Calculated properties

r2SCAN+rVV10 gives Ag3Bi8S13 (C2/m) a minimum Ag–S interatomic distance of 2.52 Å and a minimum Bi–S interatomic distance of 2.61 Å.

r2SCAN+U gives RbFeAs2O7 (P-1) a per-atom electron population of the occupied As(4p) states of 1.2, an As 4p-band center vs. VBM (occupied states) of -4.66 eV, a per-atom electron population of the occupied O(2p) states of 5.0 and an O 2p-band center vs. VBM (occupied states) of -2.33 eV.